{"formula": "amorphous InGaZnO₄", "case": "Ga atom (bonded to 5 O; to 4 O without the defect; 2.53 Å from the defect) (the lower in coupling of 2 such) at interstitial H (charge -1; as a hydroxyl; nearest metals Ga at 2.5 Å, Ga at 2.5 Å, Ga at 2.8 Å, Ga at 2.9 Å and In at 3.0 Å)", "xc": "LAK on r²SCAN geometries", "remark": "such values missed their lab check; a learned potential made the glass; metals trap two of the electrons, and in HSE06 such forms are almost never as stable as charge +1; includes a lasting rearrangement of the glass", "quadrupole coupling C_Q of ⁷¹Ga [MHz]": 11.5}